GGA-PBEsol run on MgFeSn (#129), ↑↑↓↓ spin order finished: average distance from each atom to its closest neighbor = 2.724 Å
HSE12 run on YbAsO4 (#141), -3% uniaxial deformation along [001] (remark: 4f levels left out) finished: calculated smallest valence-to-conduction band gap at the same k-point = 6.761 eV